Computed values

Q: What does r²SCAN+rVV10 give for a free-standing (111) film of 6 cation layers cut from monoclinic (P21/c) HfO2 (bare, doped with 2 N for O and 1 O vacancy per 49 Å² cell, dopants in the second cation layer) (remark: not checked against measurements; includes a lasting rearrangement of the host; includes a move of the O vacancy to the surface)?
A: The mean cation CN of N is 4, the average bond length d_avg at the N site is 2.140 Å, the mean net atomic charge of N from Bader analysis is -1.70 e, the smallest nitrogen–nitrogen spacing is 2.75 Å, the minimum N–oxygen vacancy separation is 3.68 Å and the avg. bond-vector change (far from dopants) is 0.01 Å.

Q: What does r²SCAN+rVV10 give for a free-standing GeO₂(110) thin film (rutile, P42/mnm, 6 cation layers) ((2×1) surface supercell, unpassivated, 2 N_O + 1 V_O per 36 Å², dopants in the subsurface (second) cation layer) (remark: not checked against measurements)?
A: The mean cation CN of N is 3, the average bond length d_avg at the N site is 1.870 Å, the mean net atomic charge of N from Bader analysis is -1.53 e, the minimum N–oxygen vacancy separation is 2.48 Å, the smallest nitrogen–nitrogen spacing is 3.62 Å and the shortest distance from O vacancy to N is 2.49 Å.